First-principles data

## MnCaAsH in P4/nmm, tetragonal
DFT (PBEsol) results
transverse sound velocity vt of the polycrystalline aggregate: 3.214 km/s
elastic Debye temperature θD: 433.5 K

## Hg₄CdZnSe₂Te₄ in C2, monoclinic
PET-OMAD-S (machine-learned potential) results
remark: doubtful: it relaxed to a cell whose proportions differ from the given one's by over 8%
transverse sound velocity vt of the polycrystalline aggregate: 1.299 km/s
elastic Debye temperature θD: 142.2 K

## GaAlSrS₄ in I222, orthorhombic
DFT-LDA results
transverse sound velocity vt of the polycrystalline aggregate: 2.867 km/s
elastic Debye temperature θD: 337.9 K
mixing energy relative to SrAl₂S₄ and SrGa₂S₄ in the I422 structure: -0.033 meV per atom

## PdTi₂SiGe in Pmc2₁, orthorhombic
r2SCAN meta-GGA results
transverse sound velocity vt of the polycrystalline aggregate: 3.699 km/s
elastic Debye temperature θD: 493.9 K

## CoFe₅Ti₇ in Cm, monoclinic
SevenNet-0 (machine-learned potential) results
transverse sound velocity vt of the polycrystalline aggregate: 2.118 km/s
elastic Debye temperature θD: 299.7 K

## ordered Ba₀.₇₅Sr₀.₂₅Se₀.₇₅Te₀.₂₅ in Immm, orthorhombic
PET-OMAD-S (machine-learned potential) results
transverse sound velocity vt of the polycrystalline aggregate: 2.011 km/s
elastic Debye temperature θD: 202.3 K

## Al₂MnMo₃C₂ in P3m1, trigonal
DFT (PBEsol) results
transverse sound velocity vt of the polycrystalline aggregate: 4.151 km/s
elastic Debye temperature θD: 591.6 K

## Mo₂VNb₃Si₄ in Amm2, orthorhombic
PET-MAD-S 1.6 (machine-learned potential) results
transverse sound velocity vt of the polycrystalline aggregate: 3.759 km/s
elastic Debye temperature θD: 505.6 K

## ordered Sr₀.₇₅Ca₀.₂₅ZnO₂ in Pm, monoclinic
rigid-ion Morse (force field) results
transverse sound velocity vt of the polycrystalline aggregate: 2.836 km/s
elastic Debye temperature θD: 396.2 K

## ordered Mo₀.₅W₀.₅Ru₂Ni₂ in Amm2, orthorhombic
r2SCAN meta-GGA results
transverse sound velocity vt of the polycrystalline aggregate: 3.019 km/s
elastic Debye temperature θD: 430.8 K

## CoNi2CuPt in C2
EAM (force field) results
transverse sound velocity vt of the polycrystalline aggregate: 2.284 km/s
elastic Debye temperature θD: 338.4 K

## ordered CdTe₀.₅S₀.₂₅Se₀.₂₅ in Cm, monoclinic
Stillinger-Weber (force field) results
transverse sound velocity vt of the polycrystalline aggregate: 2.107 km/s
elastic Debye temperature θD: 225.1 K

## Al₄Ir₈WMo₂Nb in I4/mmm, tetragonal
PET-MAD-S 1.6 (machine-learned potential) results
transverse sound velocity vt of the polycrystalline aggregate: 3.021 km/s
elastic Debye temperature θD: 410.6 K

## HfSnZnN in Cmcm
DFT (PBEsol) results
transverse sound velocity vt of the polycrystalline aggregate: 1.684 km/s
elastic Debye temperature θD: 214.5 K

## BiNb₂Zr₂Sb in Cmcm, orthorhombic
r2SCAN meta-GGA results
transverse sound velocity vt of the polycrystalline aggregate: 2.040 km/s
elastic Debye temperature θD: 244.9 K

## Sc4Hf3ZrIr4Co4 in P-43m
PET-OMat-S (machine-learned potential) results
transverse sound velocity vt of the polycrystalline aggregate: 2.441 km/s
elastic Debye temperature θD: 318.2 K

## Nb8MnReMo2 in C2/m
PET-OMat-S (machine-learned potential) results
transverse sound velocity vt of the polycrystalline aggregate: 2.613 km/s
elastic Debye temperature θD: 340.5 K

## Au₃RhNi₂Ag₆ in Cmmm, orthorhombic
r2SCAN meta-GGA results
transverse sound velocity vt of the polycrystalline aggregate: 1.661 km/s
elastic Debye temperature θD: 222.0 K

## CdZnSiGeAs4 in I-4
DFT (PBEsol) results
transverse sound velocity vt of the polycrystalline aggregate: 2.606 km/s
elastic Debye temperature θD: 303.6 K

## Cu₃SbTe₂Se₂ in C2, monoclinic
PET-OMAD-S (machine-learned potential) results
transverse sound velocity vt of the polycrystalline aggregate: 1.669 km/s
elastic Debye temperature θD: 192.6 K

## CdK₂Cs₂AsP in R3m, rhombohedral
r2SCAN meta-GGA results
transverse sound velocity vt of the polycrystalline aggregate: 1.382 km/s
elastic Debye temperature θD: 132.1 K

## Pb₂SeO₄F₂ in C2/c, monoclinic
DFT (PBEsol) results
transverse sound velocity vt of the polycrystalline aggregate: 1.536 km/s
elastic Debye temperature θD: 209.3 K

## AgCuNaPS₄ in I4̄, tetragonal
DFT (PBEsol) results
transverse sound velocity vt of the polycrystalline aggregate: 2.062 km/s
elastic Debye temperature θD: 255.6 K
directional harmonic mean hole mass ⟨1/mh*⟩⁻¹: 0.786 mₑ

## PbInPd in Ima2, orthorhombic
MACE-MPA-0 (machine-learned potential) results
transverse sound velocity vt of the polycrystalline aggregate: 1.374 km/s
elastic Debye temperature θD: 162.9 K

## ordered Ta₀.₅Nb₀.₅Pd₂ in Cmmm, orthorhombic
r2SCAN meta-GGA results
transverse sound velocity vt of the polycrystalline aggregate: 2.161 km/s
elastic Debye temperature θD: 289.1 K

## ordered Cd₀.₈Zn₀.₂Se₀.₆S₀.₄ in C2, monoclinic
PET-OMat-S (machine-learned potential) results
transverse sound velocity vt of the polycrystalline aggregate: 1.925 km/s
elastic Debye temperature θD: 214.4 K

## Sc3Ag3TeSe5 in P31m
PET-MAD-S 1.6+D3(BJ) (machine-learned potential) results
transverse sound velocity vt of the polycrystalline aggregate: 1.987 km/s
elastic Debye temperature θD: 236.5 K

## Sn2GeSi2 in C2/m
r2SCAN meta-GGA results
transverse sound velocity vt of the polycrystalline aggregate: 3.041 km/s
elastic Debye temperature θD: 338.2 K

## ordered CuAl₀.₇₅Ga₀.₂₅Te₂ in C2, monoclinic
SevenNet-0 (machine-learned potential) results
transverse sound velocity vt of the polycrystalline aggregate: 1.814 km/s
elastic Debye temperature θD: 199.9 K

## LaTl2BiSe4 in P2/m
DFT (PBEsol) results
transverse sound velocity vt of the polycrystalline aggregate: 1.667 km/s
elastic Debye temperature θD: 178.3 K

## InAgCdMgS₄ in Cm, monoclinic
PET-MAD-S 1.6 (machine-learned potential) results
transverse sound velocity vt of the polycrystalline aggregate: 1.897 km/s
elastic Debye temperature θD: 220.0 K

## Cd₃ZnCa₃ in Imm2, orthorhombic
r2SCAN meta-GGA results
transverse sound velocity vt of the polycrystalline aggregate: 1.954 km/s
elastic Debye temperature θD: 216.2 K